When tetragonal WMo₂PtN [P4/mmm, #123] is calculated with r²SCAN, the average volume of tungsten atoms by Bader partitioning is 13.9 Å^3, the average volume of molybdenum atoms by Bader partitioning is 13.2 Å^3, the average volume of platinum atoms by Bader partitioning is 19.9 Å^3 and the average volume of nitrogen atoms by Bader partitioning is 7.9 Å^3.

When GeV2O6 [P-1] is calculated with r²SCAN+U, the average volume of germanium atoms by Bader partitioning is 6.1 Å^3, the average volume of vanadium atoms by Bader partitioning is 6.9 Å^3 and the average volume of oxygen atoms by Bader partitioning is 12.2 Å^3.

When tetragonal Cs₅AgI₄ [I4/mmm, #139] is calculated with r²SCAN+rVV10, the average volume of cesium atoms by Bader partitioning is 43.2 Å^3, the average volume of silver atoms by Bader partitioning is 59.8 Å^3 and the average volume of iodine atoms by Bader partitioning is 64.0 Å^3.

When inverse perovskite Ti₃InC is calculated with r²SCAN, the average volume of titanium atoms by Bader partitioning is 11.2 Å^3, the average volume of indium atoms by Bader partitioning is 28.0 Å^3 and the average volume of carbon atoms by Bader partitioning is 14.3 Å^3.

When tetragonal Ni₂RuGa₃ [P4/mmm, #123] is calculated with r²SCAN, the average volume of nickel atoms by Bader partitioning is 12.2 Å^3, the average volume of ruthenium atoms by Bader partitioning is 16.0 Å^3 and the average volume of gallium atoms by Bader partitioning is 11.5 Å^3.

When monoclinic SmCOB [Cm, #8] is calculated with r²SCAN, the average volume of calcium atoms by Bader partitioning is 11.8 Å^3, the average volume of samarium atoms by Bader partitioning is 15.6 Å^3, the average volume of boron atoms by Bader partitioning is 1.6 Å^3 and the average volume of oxygen atoms by Bader partitioning is 15.9 Å^3.

When Rb3CaCu2F9 [C2] is calculated with r²SCAN+U, the average volume of rubidium atoms by Bader partitioning is 23.2 Å^3, the average volume of calcium atoms by Bader partitioning is 11.2 Å^3, the average volume of copper atoms by Bader partitioning is 9.0 Å^3 and the average volume of fluorine atoms by Bader partitioning is 14.2 Å^3.

We ran r²SCAN on Ca11Ga7 [Fm-3m] and found that its average volume of calcium atoms by Bader partitioning is 18.1 Å^3 and its average volume of gallium atoms by Bader partitioning is 45.1 Å^3.

When monoclinic CdMnI₄ [C2/m, #12] is calculated with r²SCAN+U+rVV10, the average volume of cadmium atoms by Bader partitioning is 18.4 Å^3, the average volume of manganese atoms by Bader partitioning is 13.7 Å^3 and the average volume of iodine atoms by Bader partitioning is 44.3 Å^3.

We ran r²SCAN+rVV10 on monoclinic C₅H₅N₃O [P2₁/c, #14] and found that its average volume of carbon atoms by Bader partitioning is 8.2 Å^3, its average volume of hydrogen atoms by Bader partitioning is 4.6 Å^3, its average volume of oxygen atoms by Bader partitioning is 15.8 Å^3 and its average volume of nitrogen atoms by Bader partitioning is 15.7 Å^3.

When Ca4AlSi3 [Pmm2] is calculated with r²SCAN, the average volume of calcium atoms by Bader partitioning is 15.4 Å^3, the average volume of aluminum atoms by Bader partitioning is 29.6 Å^3 and the average volume of silicon atoms by Bader partitioning is 35.9 Å^3.

When monoclinic Ag₃PuBr₇ [Cm, #8] is calculated with r²SCAN+U, the average volume of silver atoms by Bader partitioning is 24.2 Å^3, the average volume of plutonium atoms by Bader partitioning is 19.5 Å^3 and the average volume of bromine atoms by Bader partitioning is 37.5 Å^3.

We ran r²SCAN on monoclinic Er₅S₇ [C2/m, #12] and found that its average volume of erbium atoms by Bader partitioning is 14.9 Å^3 and its average volume of sulfur atoms by Bader partitioning is 27.1 Å^3.

When rhombohedral cadmium phosphorus triselenide [R-3, #148] is calculated with r²SCAN+rVV10, the average volume of cadmium atoms by Bader partitioning is 17.9 Å^3, the average volume of phosphorus atoms by Bader partitioning is 15.0 Å^3 and the average volume of selenium atoms by Bader partitioning is 30.4 Å^3.

We ran r²SCAN on monoclinic Ni₄AuGa [C2/m, #12] and found that its average volume of nickel atoms by Bader partitioning is 11.1 Å^3, its average volume of gold atoms by Bader partitioning is 17.2 Å^3 and its average volume of gallium atoms by Bader partitioning is 11.1 Å^3.

When cubic SrIrGe [P2₁3, #198] is calculated with r²SCAN, the average volume of strontium atoms by Bader partitioning is 19.9 Å^3, the average volume of iridium atoms by Bader partitioning is 30.4 Å^3 and the average volume of germanium atoms by Bader partitioning is 21.6 Å^3.

We ran r²SCAN on hexagonal Ta₇Ru₆B₈ [P6/m, #175] and found that its average volume of tantalum atoms by Bader partitioning is 11.8 Å^3, its average volume of ruthenium atoms by Bader partitioning is 15.5 Å^3 and its average volume of boron atoms by Bader partitioning is 8.5 Å^3.

We ran r²SCAN on SrLa5Al3 [P63/mcm] and found that its average volume of strontium atoms by Bader partitioning is 21.9 Å^3, its average volume of lanthanum atoms by Bader partitioning is 28.7 Å^3 and its average volume of aluminum atoms by Bader partitioning is 38.6 Å^3.

We ran r²SCAN+rVV10 on trigonal Nb₂SeS₃ [P3m1, #156] and found that its average volume of niobium atoms by Bader partitioning is 12.9 Å^3, its average volume of selenium atoms by Bader partitioning is 25.5 Å^3 and its average volume of sulfur atoms by Bader partitioning is 23.3 Å^3.

We ran r²SCAN+rVV10 on rhombohedral Ti₂PS₂ [R-3m, #166] and found that its average volume of titanium atoms by Bader partitioning is 9.1 Å^3, its average volume of phosphorus atoms by Bader partitioning is 20.9 Å^3 and its average volume of sulfur atoms by Bader partitioning is 24.8 Å^3.

When Na2TiWO6 [P4mm] is calculated with r²SCAN, the average volume of sodium atoms by Bader partitioning is 8.5 Å^3, the average volume of titanium atoms by Bader partitioning is 6.9 Å^3, the average volume of tungsten atoms by Bader partitioning is 8.6 Å^3 and the average volume of oxygen atoms by Bader partitioning is 14.0 Å^3.

We ran r²SCAN on orthorhombic Fe₂CoRhP₂ [Pmc2₁, #26] and found that its average volume of iron atoms by Bader partitioning is 9.7 Å^3, its average volume of cobalt atoms by Bader partitioning is 9.6 Å^3, its average volume of rhodium atoms by Bader partitioning is 14.0 Å^3 and its average volume of phosphorus atoms by Bader partitioning is 12.6 Å^3.

When orthorhombic Hf₂AuAl [Amm2, #38] is calculated with r²SCAN, the average volume of hafnium atoms by Bader partitioning is 16.7 Å^3, the average volume of gold atoms by Bader partitioning is 27.6 Å^3 and the average volume of aluminum atoms by Bader partitioning is 16.0 Å^3.

We ran r²SCAN on hexagonal Mo₅N₆ [P6₃/mcm, #193] and found that its average volume of molybdenum atoms by Bader partitioning is 10.8 Å^3 and its average volume of nitrogen atoms by Bader partitioning is 10.1 Å^3.